ωB97M-V//r2SCAN+rVV10 gives amorphous SiO<sub>2</sub> bearing 4.1 Si-CH<sub>3</sub> per nm², with adsorbed HF (coverage 0.69 per nm², intact) (remark: not checked against measurements; one small patch, and a learned potential made the glass) an adsorbate binding energy E<sub>b</sub> (more negative = stronger binding) of -0.42 eV. r2SCAN+rVV10 predicts that the band of the antisymmetric Si-N stretch of NH bonded to two Si (mixed with the bend of NH bonded to two Si; motion of the slab's own bonds; 9 modes per cell) on β-Si3N4(0001) with 6.0 Cl and 6.0 NH per nm² (1.5 nm² cell) (remark: such values missed their lab check in r2SCAN+rVV10) has a harmonic freq. (intensity-weighted avg.) of 967 cm-1. PBEsol + Landauer transport gives Cu at the Σ17 (530)[001] symmetric tilt grain boundary in bcc Mo (substituting for Mo, 1.15 solute atoms per nm²) (remark: the same calculation in r2SCAN missed its lab check on pure metals' clean boundaries; may not be converged) an excess specific resistance relative to the clean boundary of -0.055 fΩ m², an AR of 0.756 fΩ m², a mean electron reflection probability of 48.3 % and an area-normalised Landauer conductance, G/A of 0.6389 ×10¹⁵ S/m². r2SCAN on r2SCAN+rVV10 geometries gives a surface Al atom (bonded to 6 Ni and 4 Al, and to Cl of the adsorbate; 0.1 Å above the adsorbate-free surface's top heavy atom) beside intact adsorbed MoOCl4 on pristine NiAl(110) (coverage 1.08 per nm²) (remark: may be in another magnetic state; at best metastable, as a reacted form is lower) a Bader effective charge of aluminum in the ground state of 1.76 e and an Al Bader charge (core-hole state, incl. hole charge) of 0.35 e. PBEsol ΔSCF on r2SCAN+rVV10 geometries gives an O atom (in F4HOW; bonded to H and W, and to Ga of the surface) of the adsorbed product of the step O-WF5* + H2O → O-WF4(OH)* + HF (earlier: WF6 binds at O-H and loses F as HF) on amorphous InGaZnO4 with 6.9 OH per nm² (coverage 0.86 per nm²) (remark: not checked against measurements; one small patch, and a learned potential made the glass; the surface is metastable, as it has a lower form; the product may have lower forms) a shift in O 1s core ionisation energy relative to oxygen attached to 2 H in H<sub>2</sub>O gas of -2.26 eV. r2SCAN meta-GGA gives Lu-doped wurtzite AlN with Lu on 16.7% of cation sites ((0001) film at -2% biaxial strain, one quasi-random Al40Lu8N48 cell) (remark: the same calculation in HSE06 missed its lab check) a calculated E<sub>gap</sub> (counting any defect levels) of 4.29 eV. PBEsol on r2SCAN+rVV10 geometries gives CaZrO<sub>3</sub> perovskite (stress-free, space group Pnma, pseudocubic axes a ≤ b ≤ c) (remark: this method missed its lab check) a high-frequency dielectric constant along a of 4.63, a high-frequency relative permittivity ε<sub>∞</sub> in the b direction of 4.71 and a high-frequency dielectric constant along c of 4.71. vdW-DF2 predicts that adsorbed CF<sub>3</sub>COOH on bare W(110) (coverage 0.88 per nm², intact) has a shortest bond from adsorbate C to surface W of 2.27 Å. r2SCAN meta-GGA gives Mg<sub>Al</sub> in titanium trialuminide [I4/mmm] (the 2b Al site, D022 structure) a point-defect relaxation volume from a 256-site supercell calculation of 5.1 Å3, a nearest defect atom–Ti distance of 2.78 Å and a Bader charge on the Mg point-defect atom of 1.48 e. r2SCAN+rVV10//rev-vdW-DF2 predicts that the reaction Ru(PhEt)(chd)* → Ru(chd)* + PhEt* on Ru(0001) precovered with 7.5 NH per nm² (1.59 nm² cell, PhEt: ethylbenzene, chd: 1,3-cyclohexadiene) (remark: the same calculation in rev-vdW-DF2 missed its lab check on clean surfaces' barriers; DFT didn't follow the whole path) has a reaction barrier measured from the adsorbed reactant of 1.43 eV and an E<sub>a</sub>,app (from the gas-phase reactant) of 0.21 eV. r2SCAN ΔSCF on r2SCAN+rVV10 geometries predicts that a C atom (in C4F6, which has no bond to the surface; bonded to F and 2 C; one of 2 alike) of reacted octafluorocyclobutane (split into C4F6 (with no bond to the surface) and 2 × F (on Si)) on bare NiSi(010), in the setting Pnma, whose b is the shortest axis (coverage 0.89 per nm²) (remark: not checked against measurements; the thin slab distorts; the surface is metastable, as it has a lower form; other products may be lower; a charge-transfer final state, so the main line may lie higher) has a core-level C 1s binding-energy shift (relative to C bonded to 2 F and 2 C in gaseous C4F8, after adding the adsorbate-free surface's work function) of -4.85 eV and a final-state (screening) part of the C 1s shift (relative to C bonded to 2 F and 2 C in gaseous C4F8, after adding the adsorbate-free surface's work function) of -2.87 eV. r2SCAN ΔSCF gives an O atom (bonded to 1 Ti at 2.02 Å and 2 Hf at 2.02 to 2.09 Å; 2.7 Å from the defect's centre; 2.0 Å into the monoclinic HfO2(010) from the electrode's outer plane) at C on O's site (2.2 Å into the monoclinic HfO2(010) from the electrode's outer plane) in a stack of TiN(001)/m-HfO<sub>2</sub>(010)/TiN(001) stack (remark: atoms' shifts narrowly missed their lab check; one small model of the interface; the stack has a lower, rebuilt form; includes a wider rearrangement of the stack) a change in the same atom's O 1s binding energy on introducing the defect of -1.18 eV. r2SCAN-D4//PBE0-D3(BJ) predicts that the gas-phase reaction ZnEtCl → ZnEt + Cl has a BDE_298 of 449.5 kJ/mol. LAK on r2SCAN geometries predicts that an O atom (neighbours Ga at 1.83 Å (which has 3 O), In at 2.22 Å (5 O), In at 2.37 Å (6 O), In at 2.46 Å (6 O); 3.32 Å from the defect) at an O vacancy (charge +1; the missing O was bonded to 1 In and 2 Ga; nearest metals Ga at 1.7 Å, Ga at 1.9 Å, In at 2.6 Å, Ga at 3.1 Å and Zn at 3.4 Å) in amorphous In-Ga-Zn oxide (In:Ga:Zn = 2:1:2) (remark: not checked against measurements; a learned potential made the glass; this form is never the stable one in HSE06) has an isotropic ¹⁷O hyperfine constant a<sub>iso</sub> of -43.0 MHz, a smallest-magnitude principal value of the ¹⁷O hyperfine tensor of -30.3 MHz, a principal ¹⁷O HFCC (middle in magnitude) of -30.9 MHz and a principal ¹⁷O HFCC (largest in magnitude) of -67.7 MHz. RPBE//rev-vdW-DF2 gives the reaction CH2NH* → CH2* + NH* on Si-terminated Mo5Si3(110) (remark: a much lower path may exist) a reaction barrier measured from the adsorbed reactant of 1.71 eV and an E<sub>a</sub>,app (from the gas-phase reactant) of 0.32 eV. r2SCAN meta-GGA predicts that the Σ67 (972)[-111] symmetric tilt grain boundary in fcc Cu (remark: this method missed its lab check) has an interfacial energy of the grain boundary of 0.901 J m-2 and an excess volume divided by interface area, δV of 0.27 Å. GGA-PBEsol predicts that the band of the bend of SiH bonded to three Si (2 modes per cell) at the reacting site after the step Si2H6(g) → Si2H5* + H* (at the two atoms of one dimer (bare Si and bare Si)) on clean, 2×1-reconstructed (001) face of silicon (2.4 nm² cell) (remark: not checked against measurements; the product may have lower forms; rough, from few k-points) has an IR intensity per cell summed over both in-plane directions of 530 km/mol. HSE06 ΔSCF on r2SCAN+rVV10 geometries predicts that a surface Al atom (bonded to 3 O, and to O of the adsorbate; 0.3 Å above the adsorbate-free surface's top heavy atom) beside intact adsorbed acetylacetone (enol) on bare α-Al2O3(0001) (coverage 0.73 per nm²) (remark: its calibration, in a metal, may not carry over; at best metastable, as a reacted form is lower) has an Al 2p3/2 binding energy (referenced to the vacuum level of the adsorbate-free surface, calibrated to one measured line) of 78.58 eV. optB88-vdW//rev-vdW-DF2 gives *Al(C<sub>2</sub>H<sub>5</sub>)(CH<sub>3</sub>) → *Al(C<sub>2</sub>H<sub>5</sub>) + *CH<sub>3</sub> on the Al-terminated (110) facet of Al<sub>3</sub>Ta (remark: the same calculation in rev-vdW-DF2 missed its lab check; the saddle has no imaginary mode on a rigid slab) a reaction barrier measured from the adsorbed reactant of 0.36 eV. r2SCAN+rVV10 predicts that the (011) surface of antipolar orthorhombic (Pbca) HfO2 (long axis a, bare, lowest termination found) (remark: not checked against measurements) has a surface energy of 2.19 J/m². transition-state theory on ωB97M(2)//PBE0-D3(BJ) predicts that the gas-phase reaction WO2I2 + H2 → WO2HI + HI (remark: not checked against measurements) has a log10 k<sub>eff</sub> (s⁻¹) per molecule at 100 Pa co-reactant pressure and 200 °C of -12.8, a log10 k<sub>eff</sub> (s⁻¹) per molecule at 100 Pa co-reactant pressure and 300 °C of -9.9 and a log10 k<sub>eff</sub> (s⁻¹) per molecule at 100 Pa co-reactant pressure and 400 °C of -7.8. rev-vdW-DF2 gives O2 adsorbed on Ir(111), with a quarter layer of O in fcc hollows (2×2) (coverage 0.98 per nm², intact) (remark: not checked against measurements) an adsorbate binding energy E<sub>b</sub> (more negative = stronger binding) of -1.26 eV. HISS gives regular hafnium-oxygen bond near the interface of amorphous HfO<sub>2</sub> on amorphous InGaZnO<sub>4</sub> (1.5 Å into the amorphous HfO2 from interface 2, total charge 0, reaction: Hf-O + H2 → Hf-H + H-O) (remark: one path at one site in one model; an end point may not be fully relaxed; not checked against measurements) an energy of the initial state with respect to the neutral site plus free H<sub>2</sub> of 1.47 eV, an apparent reaction barrier measured from the isolated neutral site and gaseous H<sub>2</sub> of 2.19 eV and an energy of the final state with respect to the neutral site plus free H<sub>2</sub> of 1.85 eV. r2SCAN+rVV10 predicts that the reaction Hf* + 4 F* + 3 SiBr4(g) → Hf vacancy + HfFBr3(g) + 3 SiFBr3(g) at a top Hf atom (originally bonded to 6 F) on HfF<sub>4</sub>(100) (1.52 nm² cell) (remark: this method missed its lab check on which materials etch) has an overall reaction energy per atom removed of 2.56 eV.